First-principles data

B$_7$H$_{36}$P$_7$Si$_6$ (C2) / r²SCAN / formation energy: -0.10 eV per atom
AlBSF4 (Fmmm) / r²SCAN+rVV10 / volume: 11.4 Å³ per atom
F$_2$FeInO$_2$ (I4$_1$md) / r²SCAN / largest atomic moment: 3.75 μB / magnetisation: 0.00 T / lead of parallel spins over the best other order: -250 meV per magnetic atom
Ti8O13 (R-3) / r²SCAN+U / density: 3.88 g/cm³ / energy above competing phases: 36 meV/atom
Ni$_2$O$_7$Sr$_4$ (P2$_1$/c) / r²SCAN+U / shear modulus: 61 GPa / Young's modulus: 154 GPa
rutile-type nickel fluoride / r²SCAN+U / shear modulus: 43 GPa / Young's modulus: 117 GPa; vs experiment: shear modulus 45.9 GPa (rutile, 300 K, Hill average from single-crystal elastic constants, ultrasonic pulse)
C$_2$HfNb (R$\bar{3}$m), (10$\bar{1}$4) surface / r²SCAN / work function: 3.57 eV
O$_7$OsTl$_2$Y (Cmmm) / r²SCAN / magnetic moment: 0.00 μB per atom
GeMn$_2$Nb$_4$ (Cmmm), double counting: fixed, bands: r2scan, kelvin: 600 / r²SCAN+DMFT at 600 K with a fixed double counting, paramagnetic / paramagnet's gap by DMFT: 0.0 eV / paramagnet's largest lasting local moment along one axis by DMFT: 0.80 μB / largest instantaneous local moment along one axis by DMFT: 2.18 μB
Ni$_4$SbTe$_7$V$_4$ (Pm), double counting: fixed, bands: pbesol, kelvin: 600 / PBEsol+DMFT at 600 K with a fixed double counting, paramagnetic / paramagnet's gap by DMFT: 0.0 eV / mass enhancement by DMFT: 1.70 / electronic heat capacity coefficient γ by DMFT, per formula unit: 56.7 mJ/(mol K²) / paramagnet's largest lasting local moment along one axis by DMFT: 0.95 μB / largest instantaneous local moment along one axis by DMFT: 2.17 μB
BaO$_{24}$Sr$_7$Tc$_4$Ti$_4$ (Pmmm) / r²SCAN / density: 5.82 g/cm³ / energy above competing phases: 6 meV/atom / cohesive energy: 6.10 eV/atom
Cr$_3$Mn$_2$ (P$\bar{4}$2$_1$m), (001) surface / r²SCAN+rVV10 / work function: 4.08 eV
Al$_4$Co$_3$Cu (Im$\bar{3}$m) / r²SCAN / calculated band gap: 0.00 eV
Bi$_2$FeTe$_5$ (P$\bar{3}$m1) / r²SCAN+rVV10 / largest atomic moment: 3.43 μB / magnetisation: 0.00 T / size of the spin polarisation at Fermi level: 0.00 % / lead of parallel spins over the best other order: -257 meV per magnetic atom
InN$_5$SiZr$_2$ (Pnma) / r²SCAN / formation energy: -1.16 eV per atom
Au$_2$O$_6$Ru (C2/m) / r²SCAN / volume: 14.0 Å³ per atom